Calculated properties

## amorphous Si3N4 with 4.3 NH2 and 4.3 NH per nm² versus amorphous SiO2 with 4.1 OH per nm², initial uptake of HfCl4 after the inhibitor trimethoxy(propyl)silane (100 Pa; a layer with a one-molecule gap in each cell wherever it stays), precursor at 10 Pa
transition-state theory on ωB97M-V//r2SCAN+rVV10 (no better than guessing on published processes) results
remark: r2SCAN+rVV10 missed its lab check on sticking probabilities; first steps on ideal surfaces, not a film's selectivity; one patch of a glass that a learned potential made; the slab has a lower form; this approach missed its lab check on selectivity; uptake on Si3N4 may be too high
log10 of the ratio of the uptake rate on Si3N4 to that on SiO2 at 150 °C: 0.0
log10 of the ratio of the uptake rate on Si3N4 to that on SiO2 at 250 °C: 0.0
log10 of the ratio of the uptake rate on Si3N4 to that on SiO2 at 350 °C: 0.0